Simulation summary

We ran r²SCAN on ordered Co<sub>2</sub>NiAl<sub>0.5</sub>In<sub>2.5</sub> [I4/mmm] (remark: doubtful: the cells may be in different spin or electronic states, so their differences needn't come from the stated change) and found that its density is 9.234 g/cm³, its mean distance to the nearest neighbour is 2.627 Å, its lattice constant a is 4.229 Å, its lattice constant c is 19.19 Å, its mean distance from Al to its 8 nearest neighbours is 2.574 Å and its mean distance from In to its 8 nearest neighbours is 2.668 Å.
When GaPd<sub>2</sub>Sc<sub>3</sub> [P4/mmm] is calculated with rev-vdW-DF2, the calculated band gap is 0.00 eV.
When B11 CuTi (+1.5% biaxial strain in the (110) plane) is calculated with GGA-PBEsol, the lowest optical phonon at the zone centre (negative if imaginary) is 168.8 cm⁻¹.
When Al<sub>5</sub>As<sub>4</sub>Ga<sub>2</sub>Sb<sub>3</sub> [R3m] is calculated with HSE, the mean electron mass is 0.10 m_e.
We ran MACE-MPA-0 (machine-learned potential) on C<sub>3</sub>GeSi<sub>4</sub> [P-43m] (-3% biaxial strain in the (001) plane) and found that its energy relative to the unstrained cell is 16.21 meV/atom and its mean in-plane stress, positive in tension is -6.779 GPa.
We ran r2SCAN+D3(BJ)-ATM+SOC on MoTa<sub>4</sub>Ti [C2/m] (+1.5% uniaxial strain along [100]) and found that its volume is 17.3 Å³/atom.
We ran GGA-PBEsol on AgBi<sub>3</sub>S<sub>6</sub> [P-1] (+1.6% uniaxial strain along [010]) and found that its energy relative to the unstrained cell is 1.252 meV/atom and its uniaxial stress, positive in tension is 1.069 GPa.
When Ba<sub>3</sub>O<sub>7</sub>Sn<sub>2</sub> [Cmmm] (+1% biaxial strain in the (001) plane) is calculated with rigid-ion Morse (force field), the volume is 15.3 Å³/atom.